First-principles data

HfZrVS6 (R3), neutral V-on-Hf antisite, 36-atom cell, from the pure elements | SevenNet-l3i5 (machine-learned potential) (remark: doubtful: it includes the strain energy of another functional's geometry) | defect formation enthalpy ΔH_f 2.42 eV
NbCoGe (F-43m), neutral Co interstitial, 48-atom cell, from the pure elements | r²SCAN+rVV10 | defect formation enthalpy ΔH_f 1.48 eV